Crystal  Method  Remark  Harmonic heat capacity (100 K) [J/(g K)]  Harmonic heat capacity (150 K) [J/(g K)]  Harmonic heat capacity (200 K) [J/(g K)]  Harmonic heat capacity (250 K) [J/(g K)]  Harmonic heat capacity (300 K) [J/(g K)]  Harmonic heat capacity (400 K) [J/(g K)]
amorphous Fe74B20P6  r²SCAN  a learned potential made the glass  0.231  0.335  0.400  0.441  0.468  0.500